Computed values

Q: What does rev-vdW-DF2 give for an ordered monolayer of the phosphonic acid C4H11O3P (R-PO(OH)2 → RPO3H* + ½ H2, R = butyl) on clean Co(0001) (remark: not checked against measurements; a small difference, which magnifies errors)?
A: The incremental reaction energy per added molecule (3.17 → 3.81 nm⁻², negative if exothermic) is -1.8 eV and the incremental reaction energy per added molecule (3.81 → 4.76 nm⁻², negative if exothermic) is -2.4 eV.